r2SCAN on HSE06 geometries predicts that the Zr-Y pair (Zr_Al–Y_Al) in AlN (charge -1, spin 1, about Cs symmetry, nucleus: Al with 4 N at 1.86 to 1.94 Å, 3.31 Å from the atom with the most spin) (remark: sensitive to the k-mesh) has a ²⁷Al CQ of 5.60 MHz and an integrated spin magnetization in the atom's Voronoi volume of 0.007 electrons.